DFT results

a-InGaZnO$_{4}$ (cooling rate 3 K/ps), O atom (neighbours Ga at 1.94 Å (which has 5 O), Zn at 2.01 Å (4 O), In at 2.06 Å (4 O); 2.79 Å from the defect) at an O vacancy (charge 0; the missing O was bonded to 1 Ga and 2 Zn; nearest metals Ga at 1.4 Å, Zn at 1.8 Å, Zn at 1.9 Å, Ga at 2.9 Å and Ga at 3.0 Å); r²SCAN ΔSCF (remark: not checked against measurements; a learned potential made the glass); O 1s core-level shift (CLS) from the mean O binding energy in the pristine film -0.78 eV